Calculations on Si substituting for B in AlB3N4 [P-43m] (1 in 12) with mBEEF yield a ΔE_sub of 2.9 eV. Calculations on Nb incorporated on the Mo sublattice (Nb_Mo) in CoMoRuTi3 [P4mm, #99] (1 out of 4) with HSE06 yield a ΔE_sub of 0.5 eV.